Computed values

formula	symmetry	theory	bulk modulus K [GPa]
Si4Y3Zn4	Immm	r²SCAN	95
AuBi2Zr6	P-62m	r²SCAN	114
AuBiK2	Cmcm	r2SCAN+rVV10	19
Nb5N6	P63/mcm	r²SCAN	288